{"formula": "Ca2ZnSb2", "sg": "I-42d", "xc": "r²SCAN+rVV10", "mass density [g cm⁻³]": 4.66, "E_hull (compound itself excluded from the hull) [meV per atom]": -13, "E_coh [eV/atom]": 3.30}
{"formula": "Ti6CoSi2", "sg": "P-62m, #189", "xc": "r²SCAN+rVV10", "mass density [g cm⁻³]": 4.92, "E_hull (compound itself excluded from the hull) [meV per atom]": 24, "E_coh [eV/atom]": 5.46, "DOS at the Fermi level [per eV per atom]": 0.57}
{"formula": "Re2B2C", "sg": "P63/mmc, #194", "xc": "DFT (r2SCAN)", "mass density [g cm⁻³]": 14.34, "E_coh [eV/atom]": 7.26, "DOS at the Fermi level [per eV per atom]": 0.23}
{"formula": "BiScO3", "sg": "Pnma, #62", "xc": "DFT (r2SCAN)", "mass density [g cm⁻³]": 7.28, "E_coh [eV/atom]": 5.45}
{"formula": "Ta2ReAu2", "sg": "I4/mmm, #139", "xc": "vdW-DF-cx", "mass density [g cm⁻³]": 18.91, "E_hull (compound itself excluded from the hull) [meV per atom]": 63, "DOS at the Fermi level [per eV per atom]": 0.34}
{"formula": "TiSn2O4", "sg": "Pbam, #55", "xc": "r²SCAN+rVV10", "mass density [g cm⁻³]": 5.50, "E_coh [eV/atom]": 5.58}
{"formula": "HfO2", "sg": "Pbca", "xc": "DFT (r2SCAN)", "mass density [g cm⁻³]": 8.93, "E_hull (compound itself excluded from the hull) [meV per atom]": 44, "E_coh [eV/atom]": 7.77, "experimental value": "HfO2 (phase not stated): density 10.108 g/cm³ (X-ray diffraction), cohesive energy 7.815 eV per atom (heats of formation)"}
{"formula": "1T-TaS2", "sg": "P-3m1, #164", "xc": "r²SCAN+rVV10", "mass density [g cm⁻³]": 6.97, "E_hull (compound itself excluded from the hull) [meV per atom]": 23, "E_coh [eV/atom]": 6.02, "DOS at the Fermi level [per eV per atom]": 0.49, "experimental value": "density 7.1 g/cm³ (1s, pycnometry); TaS2 (phase not stated): cohesive energy 5.87 eV per atom"}
{"formula": "D019 WIr3", "sg": "P63/mmc", "xc": "DFT (r2SCAN)", "mass density [g cm⁻³]": 21.86, "E_hull (compound itself excluded from the hull) [meV per atom]": -65, "E_coh [eV/atom]": 7.70, "DOS at the Fermi level [per eV per atom]": 0.50}
{"formula": "LiInSe2", "sg": "Fd-3m, #227", "xc": "DFT (r2SCAN)", "mass density [g cm⁻³]": 5.37, "E_hull (compound itself excluded from the hull) [meV per atom]": 66, "E_coh [eV/atom]": 3.24, "experimental value": "LiInSe2 (orthorhombic, Pna21): density 4.47 g/cm³"}
{"formula": "Cs2Cu2SnSe2S2", "sg": "Ima2, #46", "xc": "r²SCAN+rVV10", "mass density [g cm⁻³]": 5.06, "E_hull (compound itself excluded from the hull) [meV per atom]": 21, "E_coh [eV/atom]": 3.58}
{"formula": "B2O3", "sg": "Ia-3, #206", "xc": "DFT (r2SCAN)", "mass density [g cm⁻³]": 2.21, "E_hull (compound itself excluded from the hull) [meV per atom]": 105, "E_coh [eV/atom]": 6.62, "experimental value": "B2O3 (amorphous): density 1.8 g/cm³; B2O3 (phase not stated): cohesive energy 748.81 kcal/mol (single crystal, 0 K)"}
{"formula": "NH4Cd2F5", "sg": "P21/m, #11", "xc": "r²SCAN+rVV10", "mass density [g cm⁻³]": 4.67, "E_coh [eV/atom]": 3.49}
{"formula": "TiCu4", "sg": "I4/m, #87", "xc": "DFT (r2SCAN)", "mass density [g cm⁻³]": 8.12, "E_hull (compound itself excluded from the hull) [meV per atom]": 7, "DOS at the Fermi level [per eV per atom]": 0.42}
{"formula": "CaNiO3", "sg": "Pnma, #62", "xc": "r²SCAN+U", "mass density [g cm⁻³]": 4.43}
{"formula": "Mg3CoO4", "sg": "I-43m", "xc": "r²SCAN+U", "mass density [g cm⁻³]": 4.33, "E_hull (compound itself excluded from the hull) [meV per atom]": 5}
{"formula": "NdEuNi4", "sg": "F-43m", "xc": "DFT (r2SCAN)", "mass density [g cm⁻³]": 9.33, "E_hull (compound itself excluded from the hull) [meV per atom]": 17, "DOS at the Fermi level [per eV per atom]": 1.02}
{"formula": "Cu5SeS3", "sg": "R3m", "xc": "DFT (r2SCAN)", "mass density [g cm⁻³]": 5.37, "E_hull (compound itself excluded from the hull) [meV per atom]": 5, "E_coh [eV/atom]": 3.68, "DOS at the Fermi level [per eV per atom]": 0.59}
{"formula": "Pd5B2", "sg": "C2/c, #15", "xc": "DFT (r2SCAN)", "mass density [g cm⁻³]": 10.56, "E_hull (compound itself excluded from the hull) [meV per atom]": 8, "E_coh [eV/atom]": 4.95, "DOS at the Fermi level [per eV per atom]": 0.31, "experimental value": "density 10.684 g/cm³ (X-ray)"}
{"formula": "Zr3C2", "sg": "Fddd", "xc": "DFT (r2SCAN)", "mass density [g cm⁻³]": 6.28, "E_hull (compound itself excluded from the hull) [meV per atom]": -11, "E_coh [eV/atom]": 7.35, "DOS at the Fermi level [per eV per atom]": 0.29}
{"formula": "Sr3PtHfSnO9", "sg": "P21/c", "xc": "DFT (r2SCAN)", "mass density [g cm⁻³]": 7.61, "E_hull (compound itself excluded from the hull) [meV per atom]": 12, "E_coh [eV/atom]": 5.70}
{"formula": "ScZr5ZnSb", "sg": "Immm, #71", "xc": "DFT (r2SCAN)", "mass density [g cm⁻³]": 6.72, "E_hull (compound itself excluded from the hull) [meV per atom]": 85, "E_coh [eV/atom]": 4.89, "DOS at the Fermi level [per eV per atom]": 0.72}
{"formula": "ZnHfTe", "sg": "P4/nmm, #129", "xc": "DFT-PBEsol", "mass density [g cm⁻³]": 9.95, "E_hull (compound itself excluded from the hull) [meV per atom]": 192, "DOS at the Fermi level [per eV per atom]": 0.87}
{"formula": "M'-TmTaO4", "xc": "DFT (r2SCAN)", "mass density [g cm⁻³]": 9.67, "E_hull (compound itself excluded from the hull) [meV per atom]": -68}
{"formula": "AcI3", "sg": "P21/m, #11", "xc": "r²SCAN+rVV10", "mass density [g cm⁻³]": 5.08, "E_hull (compound itself excluded from the hull) [meV per atom]": 40, "E_coh [eV/atom]": 3.85}
{"formula": "Dy2O3", "sg": "R-3m, #166", "xc": "DFT (r2SCAN)", "mass density [g cm⁻³]": 9.20, "E_hull (compound itself excluded from the hull) [meV per atom]": 78, "experimental value": "Dy2O3 (Ia-3): density 8.16 g/cm³"}
{"formula": "Y4MnFe7O20", "sg": "P2, #3", "xc": "r²SCAN+U", "mass density [g cm⁻³]": 5.19, "E_hull (compound itself excluded from the hull) [meV per atom]": 26, "DOS at the Fermi level [per eV per atom]": 0.06}
{"formula": "Ba3Ni2PtO9", "sg": "P63/mmc, #194", "xc": "r²SCAN+U", "mass density [g cm⁻³]": 6.91, "E_hull (compound itself excluded from the hull) [meV per atom]": 10}
{"formula": "calcium-ferrite-type CaGa2O4", "xc": "DFT (r2SCAN)", "mass density [g cm⁻³]": 5.61, "E_hull (compound itself excluded from the hull) [meV per atom]": 0, "E_coh [eV/atom]": 5.16}
{"formula": "MnNi2", "sg": "Immm, #71", "xc": "DFT (r2SCAN)", "mass density [g cm⁻³]": 8.38, "E_hull (compound itself excluded from the hull) [meV per atom]": 105, "E_coh [eV/atom]": 4.31, "DOS at the Fermi level [per eV per atom]": 0.90}
{"formula": "Pa2GeO6", "sg": "Cc, #9", "xc": "r²SCAN+rVV10", "mass density [g cm⁻³]": 7.95, "E_hull (compound itself excluded from the hull) [meV per atom]": 121, "E_coh [eV/atom]": 7.10}
{"formula": "Zr5ZnPb3", "sg": "P63/mcm", "xc": "DFT (r2SCAN)", "mass density [g cm⁻³]": 9.57, "E_hull (compound itself excluded from the hull) [meV per atom]": -62, "E_coh [eV/atom]": 4.70, "DOS at the Fermi level [per eV per atom]": 0.63}